{"formula": "Si dangling bond (three C back bonds) near the interface of SiO₂ with the polar faces of 4H-SiC", "case": "0.8 Å into the 4H-SiC from interface 1, the Si face, (0001), of 4H-SiC against SiO2, total charge 0, reaction: Si• + HCl → Si-Cl + H", "xc": "r2SCAN+rVV10 + transition-state theory with a kT/h prefactor", "remark": "one path at one site in one model; the released atom ends up bonded, not free; the reactants have a lower arrangement; not checked against measurements", "log10 of the forward rate constant (s⁻¹) from the ZPE-corrected barrier at 125 °C": -2.1, "log10 of the forward rate constant (s⁻¹) from the ZPE-corrected barrier at 400 °C": 4.2}
{"formula": "a Si dangling bond (backed by two Si and one O) near the interface of SiO2 on Si0.75Ge0.25(001) strained to Si", "case": "0.7 Å into the Si0.75Ge0.25 from interface 2, total charge 0, reaction: Si-H → bare Si + H on a nearby anion", "xc": "HSE06 + transition-state theory with a kT/h prefactor", "remark": "one path at one site in one model; this method missed its lab check", "log10 of the forward rate constant (s⁻¹) from the ZPE-corrected barrier at 125 °C": -27.0, "log10 of the forward rate constant (s⁻¹) from the ZPE-corrected barrier at 400 °C": -10.4, "common logarithm of the zero-point-corrected back-reaction rate in s⁻¹ at 125 °C": 6.1, "common logarithm of the zero-point-corrected back-reaction rate in s⁻¹ at 400 °C": 9.1}
{"formula": "dangling bond of O3≡Si• type near the Si(110)/SiO₂ interface", "case": "4.3 Å into the amorphous SiO2 from interface 2, total charge 0, reaction: Si• + HF → Si-F + H", "xc": "HISS + transition-state theory with a kT/h prefactor", "remark": "one path at one site in one model; the released atom ends up bonded, not free; may include a change elsewhere in the stack; the reactants have a lower arrangement; not checked against measurements", "log10 of the forward rate constant (s⁻¹) from the ZPE-corrected barrier at 125 °C": 6.5, "log10 of the forward rate constant (s⁻¹) from the ZPE-corrected barrier at 400 °C": 9.3}
{"formula": "an O vacancy near the interface of amorphous SiO2 on amorphous InGaZnO4 (model 2)", "case": "1.2 Å into the amorphous InGaZnO4 from interface 1, total charge 0, reaction: the O vacancy + H2 → 2 H on its cations", "xc": "HISS + transition-state theory with a kT/h prefactor", "remark": "one path at one site in one model; an end point may not be fully relaxed; not checked against measurements", "log10 of the forward rate constant (s⁻¹) from the ZPE-corrected barrier at 125 °C": -1.6, "log10 of the forward rate constant (s⁻¹) from the ZPE-corrected barrier at 400 °C": 4.5}
{"formula": "near-interface Si dangling bond with three Si neighbours in HfO₂/SiO₂/Si(001)", "case": "0.6 Å into the Si from interface 4, the lower (001) face of Si against SiO2, total charge 0, reaction: Si• + NH3 → Si-NH2 + H", "xc": "HISS + transition-state theory with a kT/h prefactor", "remark": "one path at one site in one model; the bonds that change differ from those named; the released atom ends up bonded, not free; not checked against measurements", "log10 of the forward rate constant (s⁻¹) from the ZPE-corrected barrier at 125 °C": -3.9, "log10 of the forward rate constant (s⁻¹) from the ZPE-corrected barrier at 400 °C": 3.2}